Computed values

According to HSE06 at r2SCAN's lattice, a carbon atom occupying an arsenic lattice site neighboring a carbon atom occupying an arsenic lattice site in cubic boron arsenide in F-43m (charge 0, Cs symmetry, local vibrational mode: the 2nd highest of 12 found about its light atoms) (remark: the structure may be metastable in r2SCAN; further local modes may be missing) has a harmonic wavenumber (64-site cell, one k-point) of 902 cm-1.
According to HSE06-D3(BJ)//r2SCAN+rVV10, the etch step H2O2(g) → H2O (near the surface, with no covalent bond to it) + O (on the site's neighbour Si and a further Si), with the surface's Si-Si and P-Si parted (the first reaction of H2O2 near the Si-Si back bond of (*Si)2(*SiH)SiH; doped with P; P in place of a subsurface Si, two bonds from the site) on hydrogen-passivated Si(100)-2×1 surface with one hydrogen atom on each dimer atom (A_cell = 1.18 nm²) (remark: for very heavy doping, and the dopant's effect is uncertain by about 0.1 eV; its k-points omit Γ, so the gap may be too wide) has a theoretical gap of the thin slab with its surface states (with the products adsorbed) of 1.04 eV.
At the RPBE//rev-vdW-DF2 level, the step in which adsorbed Ti(CH3)Cl3 and adsorbed AlCl2 react to give adsorbed Ti(CH3)Cl2 and adsorbed AlCl3 on Al-terminated Al3Ti(110) shows an activation barrier from the separately adsorbed reactants of 0.42 eV.
At the PBEsol on HSE06 geometries level, a boron atom occupying a silicon lattice site neighboring a fluorine interstitial in zincblende SiGe (an ordered alloy, charge -1, spin 1/2, about C3v symmetry, nucleus: Ge with 1 F at 2.20 Å and 3 Si at 2.36 Å, with the most spin) (remark: this charge is never the stable one; probably depends on the cell's size) shows a net spin on the atom (in its Voronoi cell) of 0.201 electrons.
At the ωB97M-V/C-PCM//B3LYP-D4 level, the solution-phase oxidation by HO2⁻ of the Si–Si linkage in SiF3–SiH2F (a cluster mimicking silicon, with water as solvent) (stepwise oxidation mechanism, 3 additional explicit waters, etchant concentration 1 mol/L) (remark: this method missed its lab check; the change with temperature is unreliable) shows a log10 of the Eyring rate per bond in s⁻¹ (80 °C, 1 mol/L of etchant) of 5.8.
At the DD-PBE0 on HSE06 geometries level, a fluorine atom occupying an oxygen lattice site neighboring a gallium atom occupying a magnesium lattice site in MgO (magnesium oxide) (charge +1, spin 1/2, about C4v symmetry, nucleus: O with 1 Ga at 1.94 Å and 5 Mg at 2.15 Å, 1.94 Å from the atom with the most spin) (remark: this charge is never the stable one) shows an isotropic ¹⁷O hyperfine coupling a of -27.8 MHz, an axial ¹⁷O hyperfine coupling b (A∥ = a + 2b) of -3.71 MHz, a quadrupole coupling eQVzz/h of ¹⁷O of -2.56 MHz and a net spin on the atom (in its Voronoi cell) of 0.020 electrons.
At the PBEsol on HSE06 geometries level, a magnesium atom occupying an aluminum lattice site neighboring a copper interstitial in alpha-alumina in R-3c (charge -1, spin 1/2, about C3 symmetry, nucleus: Cu with 2 Al at 2.12 to 2.35 Å and 6 O at 2.14 to 2.18 Å, part of the defect, 2.12 Å from the atom with the most spin) (remark: transition-metal guests' couplings missed their lab check; this charge is never the stable one) shows an isotropic ⁶³Cu hyperfine coupling a of 2111 MHz and an axial ⁶³Cu hyperfine coupling b (A∥ = a + 2b) of 52.2 MHz.
At the rev-vdW-DF2//r2SCAN+rVV10 level, the reaction O-SiH2(NEt2)* + H2O + H2O → O-SiH2(OH)* + HNEt2 + H2O (co-reactant's ligand exchange; following O-H* + SiH2(NEt2)2 → O-SiH2(NEt2)* + HNEt2; the grafted Si is bonded to one O of the surface) on α-cristobalite SiO2(101) with 4.9 single silanols per nm² (1.63 nm² cell) (remark: r2SCAN+rVV10 missed its lab check on barriers; a higher saddle may lie on the way) shows a reverse barrier (largest rise from a minimum to a saddle) of 0.97 eV.